First-principles data

Crystal; Case; Method; Remark; Result
β-Si₃N₄(0001) with a mixed termination of 6.0 NH₂ nm⁻² and 6.0 NH nm⁻²; "etch step (*N)2(*NH)HfF + HF(g) → (*N)2HfF2···*NH2 (HF adding across the Hf-N back bond (to *NH); Hf in place of the reacting Si atom; the site also has a dative bond to *NH), computational cell spanning 1.50 nm² in the surface plane"; HSE06-D3(BJ)//r2SCAN+rVV10; r2SCAN+rVV10 missed its lab check on barriers; "activation barrier relative to the adsorbed reactants 0.68 eV; energy of the transition state with respect to the infinitely separated reactants -0.02 eV; reverse barrier height 1.51 eV; largest energy rise from any state to a later one on the reaction profile (overall barrier) 0.68 eV"
Ge(111), with one H on each top Ge atom; "etch step (*Ge)2GeCl2 + HCl(g) → (*Ge)GeCl3 + *GeH (HCl breaking the Ge-Ge back bond; once the site has reacted with 1 HCl), 1.25 nm² cell"; r2SCAN+rVV10; this method missed its lab check on barriers; "activation barrier relative to the adsorbed reactants 1.75 eV; energy of the transition state with respect to the infinitely separated reactants 1.49 eV; reverse barrier height 1.50 eV"
otherwise H-covered AlN(0001); "reaction C2H5* → H* + C2H4(g) (β-hydride elimination; the group's β H atom goes to a surface Al atom that is two bonds from its site) at two neighbouring top atoms (Al-C2H5 and Al-H), H on three top atoms in four, 1.00 nm² cell"; HSE06-D3(BJ)//r2SCAN+rVV10; not checked against measurements; "activation energy barrier (Ea) 1.04 eV; reverse reaction barrier relative to the adsorbed product state 0.01 eV; energetic span of the reaction path, desorption included (largest rise from any state to a later one) 2.24 eV"
fluorinated ZnO(101̄0) in the wurtzite structure, 11.9×10¹⁴ F/cm²; ligand transfer F* + SiBr(CH3)3 → Br* + SiF(CH3)3, which hands Br to a top Zn atom (originally bonded to 4 F and 1 O), simulation cell with a 1.34 nm² cross-section parallel to the surface; ωB97M-V//r2SCAN+rVV10; "r2SCAN+rVV10 missed its lab check on barriers; the barrier may be largely the molecule's release from another site; the surface is metastable, as it has a lower form"; "activation barrier relative to the adsorbed state 0.56 eV; ETS − E_separated reactants -0.16 eV; activation energy of the reverse reaction, measured from the adsorbed products 1.16 eV"